With r2SCAN, we obtain for polar orthorhombic ZrO2 (space group 29) with cation-site Ba at 3.12% and compensating O vacancies on 1.56% of the O sublattice (lattice-matched to the polar phase's (111) plane under -2% biaxial strain, own minimum-energy orientation, cation disorder from a single Zr31BaO63 SQS) (remark: not checked against measurements) a shortest lattice parameter of the pseudocubic cell of 5.039 angstrom, a second-longest pseudocubic lattice parameter of 5.089 angstrom and a largest of the three pseudocubic cell lengths of 5.260 angstrom.